First-principles data

SiH(CH3)3 + HCl → SiHCl(CH3)2 + CH4 (gas-phase protonolysis) by transition-state theory with Eckart tunneling on CCSD(T)//ωB97X-D3(BJ) (remark: the same calculation in ωB97M-V missed its lab check on rates) -> log10 of the rate constant in cm³ molecule⁻¹ s⁻¹ (100 °C, high-pressure limit) -35.7, log10 of the rate constant in cm³ molecule⁻¹ s⁻¹ (200 °C, high-pressure limit) -30.9, log10 of the rate constant in cm³ molecule⁻¹ s⁻¹ (300 °C, high-pressure limit) -27.7, log10 of the rate constant in cm³ molecule⁻¹ s⁻¹ (400 °C, high-pressure limit) -25.5